Q: What does rev-vdW-DF2 give for an ordered monolayer of the thiol C11H22S (R-SH → RS* + ½ H2, R = undec-10-enyl) on clean nickel (111) surface (3.85 molecules per nm², 1 per cell) (remark: this kind of calculation missed its lab check; such tilts were far too large)?
A: The tilt of the tails from the surface normal is 51 degrees.

Q: What does rev-vdW-DF2 give for an ordered monolayer of the amine C8H19N (R-NH2 → RNH2*, R = octyl) on clean β-Ga2O3(010) (1.46 molecules per nm², 1 per cell) (remark: this kind of calculation missed its lab check; such tilts were far too large)?
A: The tilt of the tails from the surface normal is 85 degrees.

Q: What does rev-vdW-DF2 give for an ordered monolayer of the phosphonic acid C6H7O3P (R-PO(OH)2 → RPO3H* + ½ H2, R = phenyl) on clean platinum (111) surface (3.75 molecules per nm², 1 per cell) (remark: this kind of calculation missed its lab check; such tilts were far too large)?
A: The tilt of the tails from the surface normal is 35 degrees.

Q: What does rev-vdW-DF2 give for an ordered monolayer of the alkene C8H8 (C-H* + R-CH=CH2 → C-CH2CH2R*, R = phenyl) on H-covered diamond(111) with one H per top C site (3.65 molecules per nm², 1 per cell) (remark: this kind of calculation missed its lab check; such tilts were far too large)?
A: The tilt of the tails from the surface normal is 32 degrees.

Q: What does rev-vdW-DF2 give for an ordered monolayer of the phosphonic acid C4H11O3P (R-PO(OH)2 → RPO3H* + ½ H2, R = butyl) on bare ZrN(100) surface (3.18 molecules per nm², 1 per cell) (remark: this kind of calculation missed its lab check; such tilts were far too large)?
A: The tilt of the tails from the surface normal is 68 degrees.

Q: What does rev-vdW-DF2 give for an ordered monolayer of the thiol C11H25NS (R-SH → RS* + ½ H2, R = 11-aminoundecyl) on clean molybdenum (110) surface (3.58 molecules per nm², 1 per cell) (remark: this kind of calculation missed its lab check; such tilts were far too large)?
A: The tilt of the tails from the surface normal is 50 degrees.

Q: What does rev-vdW-DF2 give for an ordered monolayer of the phosphonic acid C6H2F5O3P (R-PO(OH)2 → RPO3H* + ½ H2, R = pentafluorophenyl) on clean gold (111) surface (2.75 molecules per nm², 1 per cell) (remark: this kind of calculation missed its lab check; such tilts were far too large; without the herringbone reconstruction)?
A: The tilt of the tails from the surface normal is 21 degrees.

Q: What does rev-vdW-DF2 give for an ordered monolayer of the sulfonic acid C6H6O3S (R-SO3H → RSO3* + H*, R = phenyl, H* on a surface anion) on clean monoclinic ZrO2(-111) (2.25 molecules per nm², 1 per cell) (remark: this kind of calculation missed its lab check; such tilts were far too large)?
A: The tilt of the tails from the surface normal is 67 degrees.

Q: What does rev-vdW-DF2 give for an ordered monolayer of the thiol C12H23F3S (R-SH → RS* + ½ H2, R = 12,12,12-trifluorododecyl) on clean aluminum (111) surface (4.84 molecules per nm², 1 per cell) (remark: this kind of calculation missed its lab check; such tilts were far too large)?
A: The tilt of the tails from the surface normal is 34 degrees.

Q: What does rev-vdW-DF2 give for an ordered monolayer of the sulfonic acid C18H38O3S (R-SO3H → RSO3* + ½ H2, R = octadecyl) on clean silver (111) surface (4.63 molecules per nm², 1 per cell) (remark: this kind of calculation missed its lab check; such tilts were far too large)?
A: The tilt of the tails from the surface normal is 38 degrees.

Q: What does rev-vdW-DF2 give for an ordered monolayer of the sulfonic acid C18H38O3S (R-SO3H → RSO3* + H*, R = octadecyl, H* on a surface anion) on bare tetragonal SrTiO3(001), TiO2-ended (3.3 molecules per nm², 1 per cell) (remark: this kind of calculation missed its lab check; such tilts were far too large)?
A: The tilt of the tails from the surface normal is 55 degrees.

Task: estimate the rev-vdW-DF2 result for an ordered monolayer of the thiol C10H5F17S (R-SH → RS* + ½ H2, R = 1H,1H,2H,2H-perfluorodecyl) on bare Cu(110) (2.79 molecules per nm², 1 per cell) (remark: this kind of calculation missed its lab check; without the metal adatoms that real thiolates bind; such tilts were far too large).
Answer: tilt of the tails from the surface normal 48 degrees

Q: What does rev-vdW-DF2 give for an ordered monolayer of the sulfonic acid C10H5F17O3S (R-SO3H → RSO3* + ½ H2, R = 1H,1H,2H,2H-perfluorodecyl) on bare TiN(100) surface (2.8 molecules per nm², 1 per cell) (remark: this kind of calculation missed its lab check; such tilts were far too large)?
A: The tilt of the tails from the surface normal is 47 degrees.

Q: What does rev-vdW-DF2 give for an ordered monolayer of the phosphonic acid C11H26NO3P (R-PO(OH)2 → RPO3H* + H*, R = 11-aminoundecyl, H* on a surface anion) on bare AlN(10-10) surface (3.24 molecules per nm², 1 per cell) (remark: this kind of calculation missed its lab check; such tilts were far too large; protons moved, so the layer isn't quite the equation's product)?
A: The tilt of the tails from the surface normal is 55 degrees.

Q: What does rev-vdW-DF2 give for an ordered monolayer of the alcohol C8H18O (R-OH → RO* + ½ H2, R = octyl) on clean rhodium (111) surface (4.02 molecules per nm², 1 per cell) (remark: this kind of calculation missed its lab check; such tilts were far too large)?
A: The tilt of the tails from the surface normal is 43 degrees.

Q: What does rev-vdW-DF2 give for an ordered monolayer of the alcohol C10H5F17O (R-OH → RO* + H*, R = 1H,1H,2H,2H-perfluorodecyl, H* on a surface anion) on clean monoclinic HfO2(001) (1.9 molecules per nm², 1 per cell) (remark: this kind of calculation missed its lab check; such tilts were far too large; the reference surface relaxed to a lower form)?
A: The tilt of the tails from the surface normal is 66 degrees.